At the at 0 K, r2SCAN level, tetragonal dizinc titanate shows a largest clamped Pockels coefficient r of 0.29 pm/V, a largest clamped n³r over the permittivity along the field of 0.16 pm/V and a clamped n³r in the best direction of 3.1 pm/V.
At the at 0 K, r2SCAN+rVV10 level, ZnSiAsP (I212121) shows a largest clamped Pockels coefficient r of 2.67 pm/V, a largest clamped n³r of 86.3 pm/V and a clamped n³r over the permittivity along the field in the best direction of 7.31 pm/V.
According to at 0 K, r2SCAN, NaYW2O8 (I-4) has a largest clamped Pockels coefficient r of 1.66 pm/V, a largest clamped n³r over the permittivity along the field of 1.10 pm/V and a clamped n³r in the best direction of 12.1 pm/V.
At the at 0 K, r2SCAN+rVV10 level, Li3VO4 (Pmn21) shows a largest clamped Pockels coefficient r of 0.66 pm/V, a clamped n³r in the best direction of 3.6 pm/V and a largest clamped n³r over the permittivity along the field of 0.56 pm/V.
According to at 0 K, r2SCAN, CdZnSe2 (P-4m2) has a largest clamped Pockels coefficient r of 3.85 pm/V, a clamped n³r over the permittivity along the field in the best direction of 6.43 pm/V and a largest clamped n³r of 64.1 pm/V.
According to at 0 K, r2SCAN+rVV10, Cd(SH)Br (P63mc) has a largest clamped Pockels coefficient r of 3.84 pm/V, a largest clamped n³r of 26.8 pm/V and a clamped n³r over the permittivity along the field in the best direction of 5.14 pm/V.
According to at 0 K, r2SCAN, LiRa3Ti5Ta3O21 (Cmc21) has a largest clamped Pockels coefficient r of 2.82 pm/V, a largest clamped n³r over the permittivity along the field of 0.48 pm/V and a clamped n³r in the best direction of 32.8 pm/V.
At the at 0 K, r2SCAN level, In3PS3 (Pmn21) shows a largest clamped Pockels coefficient r of 7.00 pm/V, a largest clamped n³r of 108.6 pm/V and a largest clamped n³r over the permittivity along the field of 7.57 pm/V.
According to at 0 K, r2SCAN+rVV10, In7AlP8 (F-43m) has a largest clamped Pockels coefficient r of 2.34 pm/V, a clamped n³r in the best direction of 65.2 pm/V and a largest clamped n³r over the permittivity along the field of 5.43 pm/V.
At the at 0 K, r2SCAN level, lithium strontium orthosilicate (Li2SrSiO4) (P3121) shows a largest clamped Pockels coefficient r of 0.06 pm/V, a largest clamped n³r over the permittivity along the field of 0.03 pm/V and a clamped n³r in the best direction of 0.3 pm/V.
According to at 0 K, r2SCAN, dilithium metasilicate (Li2SiO3) (Cmc21) has a largest clamped Pockels coefficient r of 2.15 pm/V, a clamped n³r in the best direction of 9.05 pm/V and a largest clamped n³r over the permittivity along the field of 1.25 pm/V.
According to at 0 K, PBEsol, CdBeS2 (Pna21) has a largest clamped Pockels coefficient r of 1.45 pm/V, a largest clamped n³r of 21.4 pm/V and a largest clamped n³r over the permittivity along the field of 2.27 pm/V.
At the at 0 K, r2SCAN+rVV10 level, PbNd2Si2Se8 (Cc) shows a largest clamped Pockels coefficient r of 3.36 pm/V, a clamped n³r in the best direction of 63.9 pm/V and a largest clamped n³r over the permittivity along the field of 4.26 pm/V.
At the at 0 K, r2SCAN level, TmBO3 (Ama2) shows a largest clamped Pockels coefficient r of 3.14 pm/V, a largest clamped n³r over the permittivity along the field of 1.90 pm/V and a clamped n³r in the best direction of 19.8 pm/V.
At the at 0 K, r2SCAN+rVV10 level, B2S2O9 (C2) shows a largest clamped Pockels coefficient r of 0.90 pm/V, a largest clamped n³r of 3.6 pm/V and a clamped n³r over the permittivity along the field in the best direction of 0.83 pm/V.
According to at 0 K, r2SCAN+rVV10, C8N2F4 (P212121) has a largest clamped Pockels coefficient r of 0.23 pm/V, a largest clamped n³r of 1.0 pm/V and a clamped n³r over the permittivity along the field in the best direction of 0.33 pm/V.
According to at 0 K, r2SCAN+rVV10, Ca(SH)I (P63mc) has a largest clamped Pockels coefficient r of 4.16 pm/V, a largest clamped n³r of 25.9 pm/V and a clamped n³r over the permittivity along the field in the best direction of 5.31 pm/V.
According to at 0 K, r2SCAN+rVV10, MgCd2Te3 (Cc) has a largest clamped Pockels coefficient r of 5.15 pm/V, a largest clamped n³r of 84.4 pm/V and a clamped n³r over the permittivity along the field in the best direction of 9.16 pm/V.
According to at 0 K, r2SCAN+rVV10, BaAs2S4 (P1) has a largest clamped Pockels coefficient r of 26.71 pm/V, a largest clamped n³r of 606.3 pm/V and a clamped n³r over the permittivity along the field in the best direction of 36.18 pm/V.
According to at 0 K, r2SCAN, AsHS2 (Cc) has a largest clamped Pockels coefficient r of 6.11 pm/V, a largest clamped n³r over the permittivity along the field of 11.67 pm/V and a clamped n³r in the best direction of 90.2 pm/V.
At the at 0 K, r2SCAN+rVV10 level, AgMg2InSe4 (Pmn21) shows a largest clamped Pockels coefficient r of 2.15 pm/V, a largest clamped n³r of 28.0 pm/V and a clamped n³r over the permittivity along the field in the best direction of 3.42 pm/V.
At the at 0 K, r2SCAN+rVV10 level, NaY(SeO3)2 (R3) shows a largest clamped Pockels coefficient r of 4.70 pm/V, a largest clamped n³r of 27.9 pm/V and a clamped n³r over the permittivity along the field in the best direction of 2.60 pm/V.
According to at 0 K, r2SCAN, InGe3C3N (Pm) has a largest clamped Pockels coefficient r of 0.64 pm/V, a largest clamped n³r over the permittivity along the field of 1.16 pm/V and a clamped n³r in the best direction of 13.3 pm/V.
At the at 0 K, r2SCAN level, Ti2Sn3O10 (Cmm2) shows a largest clamped Pockels coefficient r of 4.36 pm/V, a largest clamped n³r over the permittivity along the field of 0.57 pm/V and a clamped n³r in the best direction of 49.7 pm/V.